Simulation summary

At the DD-PBE0 on r²SCAN geometries level, an extra Na atom in porous organosilicate dielectric (SiCOH) with 2 CH3 : 3 Si (charge state 0, ground-state site in each structural model, averaged over models) (remark: not checked against measurements; the glass is a bond-switching model) shows a solution energy with a gas-phase Na atom as reference of -0.09 eV.